compound & space group & case & method & strain-induced change in total energy [meV/atom] & direction-averaged in-plane stress σ$_{ip}$ (positive for tension) [GPa] \\
\hline
ZrTiO$_4$ (zirconium titanium oxide) & P2/c & -1% equibiaxial strain in (010) & SevenNet-l3i5 (machine-learned potential) & 2.628 & -3.855 \\